Formula  Space group  System  Theory  Remark  Result  observed
C40 tantalum disilicide  P6422  [1-100] axis strained uniaxially by +1.5%  GGA-PBEsol  -  mean density of states in a window of roughly ±0.2 eV centred on E_F 0.359 states/eV per atom; E_strained − E_unstrained 3.464 meV atom⁻¹; uniaxial stress (+ tensile, − compressive) 5.118 GPa  -
yttrium niobate (YNbO4)  P-4m2  -  MS2  doubtful: it includes the strain energy of another functional's geometry  formation energy -3.0 eV per atom  -
ZnFeO2  P-6m2  -  MACE-MPA-0 (machine-learned potential)  not the ground state  wavenumber of the lowest-lying optical phonon at the Brillouin zone centre (negative if imaginary) 125.3 1/cm  -
Mo4S5SeTe2  P3m1  pressurized to 2 GPa  rev-vdW-DF2  doubtful  mean density of states in a window of roughly ±0.4 eV centred on E_F 0.116 states/eV per atom  -
CuPt-ordered Ga2PAs  R3m  [11-20] axis strained uniaxially by +2%  GGA-PBE  -  cell volume per atom 22 A^3/atom  -
NbW3  Cmmm  -  PW91  -  theoretical energy band gap 0.0 eV  -
W3GeSi5  Cm  -  GGA-PBEsol  doubtful  mean density of states in a window of roughly ±0.2 eV centred on E_F 0.102 states/eV per atom  -
HgCdSe2  P-4m2  -  r²SCAN  -  cell volume per atom 29 A^3/atom  -
NiCoFe2B2  Fmm2  -  r²SCAN  -  total magnetic moment per atom 1.0 Bohr magnetons per atom  -
Mo2S3Te  P3m1  [0001] axis strained uniaxially by +4.5%  PBE+D3(BJ)  -  cell volume per atom 20 A^3/atom  -
TiSiC2  P63mc  -  GGA-PBEsol  -  conduction-band effective mass 0.35 m₀  -
Ga3InO6  Cm  -  SevenNet-0 (machine-learned potential)  -  cell volume per atom 12 A^3/atom  -
Ag5CuSn2  Pmm2  +1.5% uniaxial strain along [100], other dimensions held  GGA-PBEsol  -  mean nearest-neighbour distance 2.867 angstrom; minimum first-shell coordination distance d_min of Ag 2.837 angstrom; maximum distance from Ag to its first-shell neighbors 3.008 angstrom  -
WTaS2Se2  P3m1  -  LDA  doubtful  mean density of states in a window of roughly ±0.4 eV centred on E_F 0.343 states/eV per atom  -
Cu2ZnGeTe4  I-42m  +3% uniaxial strain along [001]  LDA  -  wavenumber of the lowest-lying optical phonon at the Brillouin zone centre (negative if imaginary) 55.33 1/cm  -
cubic strontium titanate  -  (001)-plane biaxial strain: -1%  GGA-PBE  -  theoretical minimum vertical band gap 2.180 eV  unstrained SrTiO3 (cubic perovskite, Pm-3m): smallest direct gap 3.75 eV
AgH2AlCO5  Imma  -  PBE+D3(BJ)  -  formation energy -1.5 eV per atom  -
Sn2SiGeSe8  -  sheet, +1.2% biaxial strain in its plane  GGA-PBE  -  mean nearest-neighbour distance 2.579 angstrom; vertical height h between the lowest and highest atoms 3.104 angstrom; minimum first-shell coordination distance d_min of Sn 2.720 angstrom; maximum distance from Sn to its first-shell neighbors 2.742 angstrom  -
Mo4CrNbN6  P3m1  -  LDA  -  mean density of states in a window of roughly ±0.4 eV centred on E_F 0.544 states/eV per atom; maximum local spin moment 0.001 μ_B  -
Ga3P2As  P3m1  -  GGA-PBEsol  without LO-TO splitting  highest phonon wavenumber at q = 0 (without LO–TO splitting) 366 1/cm  -
MoNbHf2C4  R3m  -  PET-OMat-S (machine-learned potential)  without LO-TO splitting  highest phonon wavenumber at q = 0 (without LO–TO splitting) 681 1/cm  -
Ga3AsBi2  P3m1  -  SevenNet-0 (machine-learned potential)  -  cell volume per atom 30 A^3/atom  -
ZrHfSe4  P21/m  [100] axis strained uniaxially by -3%  GGA-PBE  -  conduction-band effective mass 0.38 m₀  -
GaB2P3  Cmc21  +2.4% biaxial strain in the (100) plane  GGA-PBE  doubtful: the gap is so narrow that the bands may be crossed or inverted  theoretical minimum vertical band gap 0.708 eV  -
InCuCs2Br6  I4/mmm  ε_biax = +1.5% in the (110) plane, all other strains zero  PBE+D3  -  conduction-band effective mass 1.99 m₀  -
B4SbP3  P-43m  -  GGA-PBEsol  -  conduction-band effective mass 0.29 m₀  -
Pb5C4Ge  Imm2  -  PET-MAD-S 1.6 (machine-learned potential)  -  cell volume per atom 21 A^3/atom  -
PbCo3C  Pm-3m  -  SevenNet-0 (machine-learned potential)  -  formation energy 0.2 eV per atom  -
MoHf2N3  P-3m1  -  SevenNet-0 (machine-learned potential)  -  cell volume per atom 11 A^3/atom  -
NbRuBa2O6  P4/mmm  ε_biax = +3% in the (110) plane, all other strains zero  GGA-PBEsol  -  mean nearest-neighbour distance 2.188 angstrom; minimum first-shell coordination distance d_min of O 1.997 angstrom; maximum distance from O to its first-shell neighbors 2.129 angstrom  -
AlGa2InO6  R3  -  GGA-PBE  doubtful  harmonic mean of the directional hole effective masses 1.681 m₀  -
AuTlCs2Br6  Fm-3m  -  GGA-PBEsol  -  mean density of states in a window of roughly ±0.2 eV centred on E_F 0.337 states/eV per atom  -